Calculated properties

Mo<sub>2</sub>CrMn<sub>3</sub> (R-3m) by DFT-HSE06 -> computed bandgap energy 0.00 eV
URh2Si2 (P4/nmm) by DFT (LDA) -> computed bandgap energy 0.00 eV
VMnFeMg (P4/nmm) by r2SCAN-L (remark: doubtful) -> computed bandgap energy 0.00 eV
B3 titanium mononitride by DFT-HSE06 -> computed bandgap energy 0.00 eV; vs experiment: TiN (phase not stated): band gap = 0 eV (metallic, no gap)
NaNbWO6 (P-421m) by evGW0@r2SCAN -> computed bandgap energy 4.16 eV
Y<sub>2</sub>BiO<sub>2</sub> (I4/mmm), +3.6% [100] uniaxial strain, lateral dimensions fixed by DFT (LDA) -> computed bandgap energy 0.00 eV; vs experiment: unstrained Y2BiO2 (I4/mmm): band gap = 0 eV (a metal, no gap)
TiNi3Si2 (C2/m), on the lattice of ZrNi3Si2 by DFT-HSE06 -> computed bandgap energy 0.00 eV
Y<sub>2</sub>Al<sub>3</sub>Si<sub>2</sub> (C2/m) by HISS -> computed bandgap energy 0.00 eV
Na2Sc2As2O (I4/mmm), +3.6% uniaxial strain along [001], other dimensions held by optB88-vdW -> computed bandgap energy 0.00 eV
MgBeSi<sub>2</sub>As<sub>4</sub> (I-4), under biaxial strain of -3% in the (001) plane, other dimensions fixed by DFT-r2SCAN -> computed bandgap energy 1.40 eV
ordered Mg<sub>0.8</sub>Zn<sub>0.2</sub>S (R-3m) by DFT-r2SCAN -> computed bandgap energy 2.36 eV
C4Cl3CoO4Pb (R3), on the lattice of C4Cl3CoO4Sn by r2SCAN+D3(BJ) -> computed bandgap energy 2.13 eV
KScIn2Br6 (R3), at 3 GPa by GW (G0W0 from PBEsol) -> computed bandgap energy 4.29 eV
MnFeGe (Pmmn), pressurized to 6 GPa by DFT-HSE06 -> computed bandgap energy 0.00 eV
LaPdGa (P-6m2) by DFT-HSE06 -> computed bandgap energy 0.00 eV
Sr<sub>2</sub>FeCuP<sub>2</sub> (P-6m2) by LAK (remark: not the ground state) -> computed bandgap energy 0.00 eV